Computed values

Task: estimate the HSE06+D3(BJ) result for HfNb2Se6 (space group P-31m).
Answer: average volume per atom 20.9 A^3/atom

Task: estimate the PBEsol+DMFT result for H₄CuO₂Br₂ (space group #12) (remark: not the ground state).
Answer: theoretical band gap 3.03 eV

Q: What does r²SCAN give for Co₄ZrTaSi₄ (space group #65) (+1.6% equibiaxial strain in (001))?
A: The DOS within ~0.2 eV of EF is 0.419 states/eV per atom, the E(ε) − E(0) is 9.327 meV/atom and the mean biaxial stress (tension positive) is 7.071 GPa.

Task: estimate the rev-vdW-DF2 result for PSeCl (space group #160).
Answer: electron effective mass 0.29 m_0

Q: What does WC give for Mg₂Zr₂Zn (space group #139)?
A: The DOS within ~0.2 eV of EF is 0.700 states/eV per atom.

Q: What does r²SCAN give for ScInGa2N4 (space group R-3m) (+2.4% biaxial strain in the (0001) plane)?
A: The theoretical band gap is 1.71 eV.

Q: What does r²SCAN give for Cs₅K₃S₂Se₂ (space group #8) (ε = +2.4% along [100], all other strain components zero)?
A: The theoretical lowest direct band-gap energy E_dir is 2.344 eV.

Q: What does GGA-PBEsol give for Mg₂NCl (magnesium nitride chloride) (space group #166) (remark: without LO-TO splitting)?
A: The maximum zone-center phonon frequency (no LO-TO splitting) is 468 cm^-1.

Task: estimate the r²SCAN+SOC result for D03 Fe3Ga (space group Fm-3m) (at 6 GPa).
Answer: DOS within ~0.2 eV of EF 0.902 states/eV per atom, largest atomic spin magnetic moment 2.616 μ_B and maximum absolute local orbital moment 0.072 μ_B
Experiment gives Fe3Ga (Fm-3m) at ambient pressure an ordered moment of 2.18 μB (for Fe, 298 K, site D).

Q: What does PET-OMat-S+D3(BJ) (machine-learned potential) give for ScAs₃Se₆ (space group #160)?
A: The formation energy is -0.50 eV per atom.

Task: estimate the vdW-DF2 result for Cu₂CdIn₂Se₃S₂ (space group #8).
Answer: average volume per atom 27.0 A^3/atom

Task: estimate the optB88-vdW result for AlBP2 (space group R3m) (at 4.5 GPa).
Answer: theoretical band gap 0.63 eV